First-principles data

When the (112̄0) surface of AlB₃As₄ (R3m, no. 160) (7.0 Å thick film) is calculated with DFT (PBEsol), the ionization energy is 5.12 eV.